Simulation summary

DFT-r2SCAN gives an O atom (bonded to 2 In, 1 Ga and 1 Zn; to 1 In, 1 Ga and 1 Zn without the defect; 2.48 Å from the defect) at interstitial H (charge -1; as H on metal; nearest metals Zn at 1.9 Å, Ga at 2.0 Å, In at 2.1 Å, In at 3.1 Å and In at 3.1 Å) in amorphous In-Ga-Zn oxide (In:Ga:Zn = 10:1:1) (remark: not checked against measurements; a learned potential made the glass; usually not the lowest form at this charge; without the cell's charged background, about 0.2 eV higher per unit of positive charge; with the core hole its sign may differ) an initial-state O 1s binding-energy shift (relative to its element's mean in the defect-free film) of -0.02 eV and an initial-state O 1s binding-energy shift (relative to the same atom without the defect) of -0.18 eV.
DFT-r2SCAN predicts that an O atom (bonded to 1 In, 1 Ga and 2 Zn; 2.10 Å from the defect) at an O vacancy with one H 4.3 Å away (charge +1; as H on metal; the missing O was bonded to 3 Ga and 1 Zn; the metals nearest to the vacant site are Ga at 2.1 Å, Zn at 2.2 Å, Ga at 2.4 Å, Ga at 2.5 Å and Ga at 3.1 Å) in low-density non-crystalline InGaZnO4 (mass density 5.53 g/cm³) (remark: not checked against measurements; a learned potential made the glass; the structure isn't a minimum in HSE06; without the cell's charged background, about 0.2 eV higher per unit of positive charge; with the core hole its sign may differ) has an initial-state O 1s binding-energy shift (relative to its element's mean in the defect-free film) of 0.26 eV and an initial-state O 1s binding-energy shift (relative to the same atom without the defect) of 0.34 eV.
DFT-r2SCAN predicts that an O atom (neighbours Zn at 1.86 Å (which has 4 O), Ga at 1.89 Å (5 O), Ga at 1.92 Å (5 O)) in amorphous Ga-Zn mixed oxide with a molar Ga-to-Zn ratio of 2:1 (undefected host, quenched structure no. 5) (remark: not checked against measurements; a learned potential made the glass) has an initial-state O 1s binding-energy shift (relative to its element's mean in the defect-free film) of -0.21 eV.
DFT-r2SCAN gives an O atom (bonded to 2 In and 2 Zn; 3.09 Å from the defect) at an O vacancy (charge +2; the missing O was bonded to 1 In and 3 Zn; nearest metals Zn at 1.8 Å, In at 2.5 Å, Zn at 2.5 Å, Zn at 2.6 Å and In at 3.3 Å) in amorphous In-Zn mixed oxide with a molar In-to-Zn ratio of 1:2 (remark: not checked against measurements; a learned potential made the glass; includes a lasting rearrangement of the glass; without the cell's charged background, about 0.2 eV higher per unit of positive charge; with the core hole its sign may differ) an initial-state O 1s binding-energy shift (relative to its element's mean in the defect-free film) of 0.16 eV and an initial-state O 1s binding-energy shift (relative to the same atom without the defect) of -0.24 eV.
DFT-r2SCAN gives an O atom (bonded to 3 Ga; 2.46 Å from the defect) at interstitial H (charge -1; as H on metal; nearest metals Ga at 1.6 Å, Ga at 1.7 Å, Ga at 2.7 Å, Ga at 3.1 Å and Ga at 3.1 Å) in amorphous In-Ga mixed oxide with a molar In-to-Ga ratio of 1:5 (remark: not checked against measurements; a learned potential made the glass; usually not the lowest form at this charge; without the cell's charged background, about 0.2 eV higher per unit of positive charge; with the core hole its sign may differ) an initial-state O 1s binding-energy shift (relative to its element's mean in the defect-free film) of -0.31 eV and an initial-state O 1s binding-energy shift (relative to the same atom without the defect) of -0.20 eV.
DFT-r2SCAN predicts that an O atom (bonded to 2 Ga and 1 Zn; 3.23 Å from the defect) at interstitial H (charge -1; as H on metal; nearest metals Ga at 1.5 Å, Ga at 2.7 Å, Ga at 2.8 Å, Ga at 3.2 Å and Zn at 3.4 Å) in amorphous Ga-Zn mixed oxide with a molar Ga-to-Zn ratio of 5:1 (remark: not checked against measurements; a learned potential made the glass; usually not the lowest form at this charge; without the cell's charged background, about 0.2 eV higher per unit of positive charge; with the core hole its sign may differ) has an initial-state O 1s binding-energy shift (relative to its element's mean in the defect-free film) of -0.37 eV and an initial-state O 1s binding-energy shift (relative to the same atom without the defect) of 0.12 eV.
DFT-r2SCAN predicts that an O atom (bonded to 1 In and 2 Ga; 3.65 Å from the defect) at an O vacancy (charge 0; the missing O was bonded to 1 In and 2 Ga; nearest metals Ga at 1.4 Å, Ga at 1.5 Å, In at 3.3 Å, In at 3.4 Å and Ga at 3.5 Å) in amorphous In-Ga-Zn oxide (In:Ga:Zn = 1:2:1) (remark: not checked against measurements; a learned potential made the glass; includes a lasting rearrangement of the glass; with the core hole its sign may differ) has an initial-state O 1s binding-energy shift (relative to its element's mean in the defect-free film) of 0.16 eV and an initial-state O 1s binding-energy shift (relative to the same atom without the defect) of -0.32 eV.
DFT-r2SCAN gives an O vacancy holding one H (charge -1; with two electrons trapped on metals) in amorphous Ga-Zn mixed oxide with a molar Ga-to-Zn ratio of 1:5 (remark: not checked against measurements; a learned potential made the glass; without the cell's charged background, about 0.2 eV higher per unit of positive charge; with the core hole its sign may differ; some sites may ionize in a larger cell; some sites aren't minima in HSE06; most sites are probably less stable than at charge +1) an initial-state O 1s binding-energy shift (averaged over the O within 4 Å of the defect, relative to the same atoms without it, mean over 25 sites) of -0.11 eV, an initial-state O 1s binding-energy shift (averaged over the O within 4 Å of the defect, relative to the same atoms without it, lowest of 25 sites) of -0.33 eV and an initial-state O 1s binding-energy shift (averaged over the O within 4 Å of the defect, relative to the same atoms without it, highest of 25 sites) of 0.10 eV.